zircon-type ZrSiO₄, ruthenium-for-silicon substitution (Ru_Si), in the growth that favours it most, with chemical potentials relative to the elements of -1.39 eV for Ru and -7.11 eV for Si by r2SCAN with HSE06 band edges (remark: not checked against measurements) => formation energy (charge -3, Fermi level at VBM) 17.13 eV, formation energy with the Fermi level at midgap 3.10 eV
Cl substituting for Cu at the coincidence interface of Al-terminated θ-CuAl₂(001) with two sheets of graphene, one solute atom per 1.08 nm², matched at 3:20 surface cells, rotated by 15°, graphene strained by 3.5% and -0.4% by r2SCAN+rVV10 (remark: not checked against measurements; an idealized interface, with no sites tried inside the graphene) => free-surface segregation energy from its most stable form, off the lattice sites beside an empty Cu site, in bulk CuAl2 (negative if bound) (solute on the CuAl2 fracture surface) -3.07 eV
bixbyite In2O3 (space group Ia-3), Ga on In's site next to Si on In's site, charge +1, on the In site with 6 O at 2.13 to 2.23 Å by DFT-r2SCAN => q_Bader(O) for one atom 1.3 Å from the defect center -1.49 e, q_Bader(O) for one atom 1.5 Å from the defect center -1.28 e, q_Bader(O) for one atom 2.3 Å from the defect center -1.50 e, q_Bader(O) for one atom 2.5 Å from the defect center -1.50 e, q_Bader(O) for one atom 2.7 Å from the defect center -1.29 e, q_Bader(O) for one atom 2.8 Å from the defect center -1.29 e
unsupported orthorhombic TiO₂(100) film (α-PbO₂ type, Pbcn, 6 cation layers), indexed on a 4.5 × 5.5 × 4.9 Å cell, with 1 H2O taken up on each face per 27 Å² cell by r2SCAN on r2SCAN+rVV10 geometries (remark: not checked against measurements; sensitive to the arrangement of H) => abs. face-to-face vacuum-level offset 0.00 eV
gaseous MoCl2(NCMe), name: (acetonitrile)dichloromolybdenum by CCSD(T)//ωB97X-D3(BJ) (remark: not checked against measurements; a ground state's spin is unsure; the ion may have a lower form) => adiabatic EA 1.76 eV
one-layer CuInP₂Se₆ sheet adopting the CuInP₂S₆ structure, at -1% biaxial strain, in a form with no polar shift, on the polar form's lattice by r2SCAN+rVV10 (remark: not checked against measurements) => total energy minus that of the polar form 83.31 meV per 10-atom cell
Ga1 P1, antimony-for-gallium substitution (Sb_Ga), net spin 0 μB at charge 0 and 1 μB at charge -1 by HISS (remark: such barriers missed their lab check, and real ones can be far lower) => classical activation energy for electron capture at charge 0, from the CC diagram 0.05 eV
V_N near the Al₂O₃/GaN(0001) interface, 0.9 Å into the GaN from interface 2, the N face, (000-1), of GaN against Al2O3 by DFT-HSE06 (remark: one site in one model; shallow levels aren't counted; a lower state of another sort isn't counted) => most stable defect charge state with the Fermi energy at the valence-band maximum of GaN 3 e, stable charge state at the CBM of GaN 1 e
the reaction Ru(PhEt)(chd)* → Ru(PhEt)* + chd* on Ru(10-11), PhEt: ethylbenzene, chd: 1,3-cyclohexadiene by RPBE//rev-vdW-DF2 (remark: an adsorbed state has a lower form, perhaps behind a barrier; only an estimate, as no saddle converged) => ETS − EIS, with the adsorbed reactant as initial state 3.21 eV
hydroxylated hexagonal La2O3(0001), with 10.0 OH per nm², surface O atom (bonded to 5 La; 3.4 Å below the adsorbate-free surface's top heavy atom) beside the adsorbed product of the step O-H* + O-AlMe2* → (O)2AlMe* + CH4 (earlier: AlMe3 monomer binds at O-H and loses Me as CH4), coverage 0.83 per nm² by r2SCAN ΔSCF on r2SCAN+rVV10 geometries (remark: its lab check passed, but had no case like this; one of several forms of this termination; the surface is metastable, as it has a lower form; the product may have lower forms; a little less sure, as it converged slowly) => O 1s BE (vs. E_vac of the adsorbate-free surface, one-point calibration to experiment) 531.63 eV
W(CH₃)₆* + O* → W(CH₂)(CH₃)₅* + OH* step on the (110) surface of W by RPBE//rev-vdW-DF2 (remark: this method puts whole depositions too far uphill) => reaction energy E_rxn, non-interacting separate adsorbates -0.63 eV
amorphous oxide of Ga and Zn in the atomic ratio 1:1, O atom (bonded to 1 Ga and 2 Zn at 1.78 to 1.95 Å), defect-free, quenched sample 4 by LAK on r2SCAN geometries (remark: such values missed their lab check; a learned potential made the glass) => oxygen-17 quadrupolar coupling C_Q 4.68 MHz
reaction Rh(acac)(CO)2* → Rh(CH3C(O)CHC(CH2)O)(CO)2* + H* on Rh(100), acac: acetylacetonate by r2SCAN+rVV10//rev-vdW-DF2 (remark: this method puts whole depositions too far uphill) => reaction energy E_rxn, non-interacting separate adsorbates -0.26 eV
the aqueous equilibrium [Ta(HPO4)(OH)4(H2O)]⁻ + H3PO4 ⇌ [Ta(HPO4)(H2PO4)(OH)3]⁻ + 2 H2O, ligand, in any protonation state: phosphate by r2SCAN-D4/SMD//B3LYP-D4 with 12 explicit outer waters (remark: not checked against measurements, and ωB97M-V/SMD's mean absolute error on binding constants is 2.5 log units) => log K value for the reaction at 25 °C 3.7
MgAl₂O₄ with an amorphous structure, reaction Al-O + HF → Al-F + H-O of one molecule with one Al-O bond, lowest found in a search over such bonds by r2SCAN+rVV10 (remark: this method missed its lab check on reaction energies; a learned potential made the glass; the search is unsure in glasses with a metal; the attacked bond doesn't fully break; includes a lasting rearrangement of the glass) => energy of reaction from the separated gas molecule and glass, negative when energetically favored -2.19 eV
clean (0001)-oriented α-Al₂O₃ surface, Si atom (in C2H6ClSi; bonded to 2 C and Cl, and to O of the surface) of reacted SiMe2Cl2 (split into C2H6ClSi (on O) and Cl (on Al)), coverage 0.73 per nm² by PBEsol ΔSCF on r2SCAN+rVV10 geometries (remark: its lab check passed, but had no case like this; other products may be lower) => Si 2p3/2 BE (vs. E_vac of the adsorbate-free surface, one-point calibration to experiment) 106.77 eV
p(2×1)-O/Mo(110) (0.5 ML, threefold hollow), C atom (in C4H10O3P; bonded to 3 H and C) of reacted BuPO3H2 (split into C4H10O3P (on Mo) and H (on O)), coverage 0.55 per nm² by r2SCAN ΔSCF on r2SCAN+rVV10 geometries (remark: not checked against measurements; other products may be lower) => initial-state part of the C 1s shift (relative to C bonded to 3 H and C in gaseous BuPO3H2, after adding the adsorbate-free surface's work function) 0.49 eV
Hf1 N1 (space group Fm3̄m), rhodium diffusion via vacancies, on Hf's site, paired with a vacancy of Hf by DFT-r2SCAN (remark: this method missed its lab check) => Q at fixed vacancy concentration 2.88 eV
amorphous oxide of In and Ga in the atomic ratio 1:1, O atom (bonded to 3 In and 1 Ga; 3.47 Å from the defect) at an O vacancy with one H 4.3 Å away (charge -1; as H on metal; the missing O was bonded to 1 In and 2 Ga; the metals nearest to the vacant site are Ga at 1.6 Å, Ga at 1.7 Å, In at 1.8 Å, Ga at 2.7 Å and Ga at 4.2 Å) by DFT-r2SCAN (remark: not checked against measurements; a learned potential made the glass; metals trap two of the electrons, and in HSE06 such forms are almost never as stable as charge +1; without the cell's charged background, about 0.2 eV higher per unit of positive charge; with the core hole its sign may differ) => initial-state chemical shift of the O 1s binding energy from its mean in the defect-free film 0.14 eV, initial-state O 1s core-level binding energy shift relative to the same atom in the defect-free structure -0.11 eV
m-HfO₂(1̄11) surface, modified from bare by replacing O with 2 F (10.7 nm⁻²), recoil ejection of HfF2 from the surface, kick along the outward normal to the group HfF2 as a whole, which has 4 Hf-F bonds to the surface and whose Hf lies 1.63 Å below the highest atom, 1.31 nm² cell at 0 K by DFT-r2SCAN (remark: on a coarse k-mesh that may miss the band edges) => calculated slab band gap before the recoil 4.50 eV
gas-phase ion-pair formation e⁻ + MoO2(NMe2)2 → MoO2(NMe2)⁻ + NMe2⁺ (rearranged) + e⁻ by r2SCAN-D4//ωB97X-D3(BJ) (remark: not checked against measurements) => thermochemical threshold at 0 K 7.94 eV
P (space group Cmce), (001) cleavage, black-phosphorus-type structure, axes a < c < b, cut between atomic planes 0.76 Å apart by r2SCAN+rVV10 => cleavage stress σ at an opening of 0.15 Å (unrelaxed) 4.21 GPa, cleavage stress σ at an opening of 0.3 Å (unrelaxed) 7.66 GPa, cleavage stress σ at an opening of 0.45 Å (unrelaxed) 10.2 GPa, cleavage stress σ at an opening of 0.6 Å (unrelaxed) 11.5 GPa, cleavage stress σ at an opening of 0.75 Å (unrelaxed) 11.9 GPa, cleavage stress σ at an opening of 0.8 Å (unrelaxed) 11.9 GPa
a bilayer of PtSSe (Se-Pt-S from the bottom) on PtS2 in AbC BcA stacking, sites lettered from the bottom, anions in capitals, strained to a common lattice by rev-vdW-DF2 (remark: not checked against measurements; sensitive to the choice of valence shells) => E_rel (reference: AbC AbC stacking) 31.05 meV per unit cell, interlayer distance between facing atomic planes 3.047 Å
transition state of the gas-phase ligand exchange Ir(acac)(cod) + TiCl4 → Ir(cod)Cl + Ti(acac)Cl3, singlet path, step 2 of 2; acac: acetylacetonate, cod: 1,5-cyclooctadiene by ωB97X-D3(BJ) => Ti–O separation for the bond created by the reaction 1.78 Å, Ti–O Mayer BO (bond made in the reaction) 0.89